Computed values

SrCa(SO4)2 (space group P-3m1) | DFT-r2SCAN | electrons per atom (filled shells, S 3p) 1.2 | band centre from the valence band top (filled shells, S 3p) -6.00 eV | electrons per atom (filled shells, O 2p) 5.0 | band centre from the valence band top (filled shells, O 2p) -2.70 eV
Sr6MgAl (space group I4/mmm) | DFT-r2SCAN | electrons per atom (filled shells, Al 3p) 3.5 | band centre from the Fermi level (filled shells, Al 3p) -0.97 eV
Tl5USe5 (space group C2/m) | r²SCAN+rVV10 | electrons per atom (filled shells, Tl 6s) 1.8 | band centre from the valence band top (filled shells, Tl 6s) -4.55 eV | electrons per atom (filled shells, Tl 6p) 1.0 | electrons per atom (filled shells, U 6d) 2.6 | electrons per atom (filled shells, U 5f) 2.8 | band centre from the valence band top (filled shells, U 5f) -0.75 eV
YAuSb<sub>2</sub> (space group P4/nmm) | DFT-r2SCAN | electrons per atom (filled shells, Y 4d) 2.2 | band centre from the Fermi level (filled shells, Y 4d) -2.81 eV | electrons per atom (filled shells, Au 5d) 9.7 | band centre from the Fermi level (filled shells, Au 5d) -4.84 eV | electrons per atom (filled shells, Sb 5s) 1.6 | band centre from the Fermi level (filled shells, Sb 5s) -9.55 eV
Ag<sub>2</sub>Ga<sub>2</sub>Bi (space group P4/mbm) | DFT-r2SCAN | electrons per atom (filled shells, Bi 6s) 1.8 | band centre from the Fermi level (filled shells, Bi 6s) -10.81 eV | electrons per atom (filled shells, Bi 6p) 3.0 | band centre from the Fermi level (filled shells, Bi 6p) -3.21 eV
Fe2PtCu (space group P4/mmm) | DFT-r2SCAN | electrons per atom (filled shells, Fe 3d) 6.6 | band centre from the Fermi level (filled shells, Fe 3d) -3.04 eV | electrons per atom (filled shells, Pt 5d) 9.1 | band centre from the Fermi level (filled shells, Pt 5d) -4.02 eV | electrons per atom (filled shells, Cu 3d) 9.7 | band centre from the Fermi level (filled shells, Cu 3d) -3.19 eV
Ba6IrP2I3 (space group C2/m) | r²SCAN+rVV10 | electrons per atom (filled shells, I 5p) 5.7 | band centre from the valence band top (filled shells, I 5p) -3.29 eV
La2Pt4GaSb3 (space group P-4m2) | DFT-r2SCAN | electrons per atom (filled shells, La 5d) 2.2 | band centre from the Fermi level (filled shells, La 5d) -2.63 eV | electrons per atom (filled shells, La 4f) 0.2 | band centre from the Fermi level (filled shells, La 4f) -1.89 eV | electrons per atom (filled shells, Pt 5d) 9.1 | band centre from the Fermi level (filled shells, Pt 5d) -3.75 eV
CaLa<sub>2</sub>Zn<sub>2</sub> (space group P4/mbm) | DFT-r2SCAN | electrons per atom (filled shells, La 5d) 2.8 | band centre from the Fermi level (filled shells, La 5d) -1.21 eV | electrons per atom (filled shells, La 4f) 0.1 | band centre from the Fermi level (filled shells, La 4f) -0.78 eV | electrons per atom (filled shells, Zn 3d) 9.9 | band centre from the Fermi level (filled shells, Zn 3d) -7.13 eV
La<sub>2</sub>TaIr<sub>3</sub>Si<sub>4</sub> (space group P-4m2) | DFT-r2SCAN | electrons per atom (filled shells, Ir 5d) 8.0 | band centre from the Fermi level (filled shells, Ir 5d) -3.14 eV | electrons per atom (filled shells, Si 3p) 2.8 | band centre from the Fermi level (filled shells, Si 3p) -3.67 eV
Nb<sub>3</sub>GeB (space group Cmcm) | DFT-r2SCAN | electrons per atom (filled shells, B 2p) 2.4 | band centre from the Fermi level (filled shells, B 2p) -3.07 eV
TlPdTeO<sub>6</sub> (space group P-31c) | DFT-r2SCAN | electrons per atom (filled shells, Te 5s) 0.8 | band centre from the Fermi level (filled shells, Te 5s) -11.17 eV | electrons per atom (filled shells, Te 5p) 1.3 | band centre from the Fermi level (filled shells, Te 5p) -7.05 eV | electrons per atom (filled shells, O 2p) 4.9 | band centre from the Fermi level (filled shells, O 2p) -4.52 eV
LaNd<sub>5</sub>N<sub>6</sub> (space group C2/m) | DFT-r2SCAN | electrons per atom (filled shells, N 2p) 4.1 | band centre from the valence band top (filled shells, N 2p) -1.37 eV
VMnGa (space group P6<sub>3</sub>/mmc) | DFT-r2SCAN | electrons per atom (filled shells, V 3d) 3.9 | band centre from the Fermi level (filled shells, V 3d) -2.01 eV | electrons per atom (filled shells, Mn 3d) 5.6 | band centre from the Fermi level (filled shells, Mn 3d) -3.20 eV | electrons per atom (filled shells, Ga 4s) 1.3 | band centre from the Fermi level (filled shells, Ga 4s) -7.45 eV
Sc<sub>2</sub>Pt<sub>2</sub>In<sub>3</sub>Ge (space group Cm) | DFT-r2SCAN | electrons per atom (filled shells, In 5p) 2.3 | band centre from the Fermi level (filled shells, In 5p) -3.55 eV | electrons per atom (filled shells, Ge 4s) 1.4 | band centre from the Fermi level (filled shells, Ge 4s) -9.47 eV | electrons per atom (filled shells, Ge 4p) 3.0 | band centre from the Fermi level (filled shells, Ge 4p) -4.07 eV
KTlBaF<sub>6</sub> (space group P-31c) | DFT-r2SCAN | electrons per atom (filled shells, K 3p) 6.0 | band centre from the valence band top (filled shells, K 3p) -9.32 eV | electrons per atom (filled shells, Tl 6s) 0.6 | band centre from the valence band top (filled shells, Tl 6s) -4.09 eV | electrons per atom (filled shells, Tl 6p) 0.5 | band centre from the valence band top (filled shells, Tl 6p) -1.99 eV